Simulation summary

At the r2SCAN+rVV10 level, Ba₂Pd (space group P6₃mc) shows a real permittivity ε′ at 633 nm of -0.98 and an ε″(633 nm) of 10. According to r2SCAN, La₃PdPt₂Pb₃ (space group P6̄2m) has a real permittivity ε′ at 633 nm of -1.6 and an ε″(633 nm) of 21. At the r2SCAN level, Ta₄Mo₅ (space group I4/mmm) shows a real permittivity ε′ at 633 nm of -4.2 and an ε″(633 nm) of 25. According to r2SCAN+rVV10, Ca₂LaCu₂Ge₂ (space group R3̄m) has a real permittivity ε′ at 633 nm of 0.48 and an ε″(633 nm) of 10. At the r2SCAN level, LaRu₂Zn₂B (space group P4/mmm) shows a real permittivity ε′ at 633 nm of 4.6 and an ε″(633 nm) of 17. According to r2SCAN, Y6GaP2Se3 (space group C2/m) has a real permittivity ε′ at 633 nm of 2.0 and an ε″(633 nm) of 6.1. At the r2SCAN level, Ti4RhIr (space group C2/m) shows a real permittivity ε′ at 633 nm of 8.0 and an ε″(633 nm) of 34. At the r2SCAN level, MgNi4Ag (space group F-43m) shows a real permittivity ε′ at 633 nm of -9.3 and an ε″(633 nm) of 18. According to r2SCAN, ZnGaAl₁₄ (space group Amm2) has a real permittivity ε′ at 633 nm of -62 and an ε″(633 nm) of 23. At the r2SCAN level, Pd₈AlSe₂ (space group C2/m) shows a real permittivity ε′ at 633 nm of -5.0 and an ε″(633 nm) of 19. At the r2SCAN level, Y₃Mg₃PtAl₂ (space group P6̄2m) shows a real permittivity ε′ at 633 nm of -7.6 and an ε″(633 nm) of 19. According to r2SCAN, RbPtPb (space group C2/m) has a real permittivity ε′ at 633 nm of -0.30 and an ε″(633 nm) of 6.4.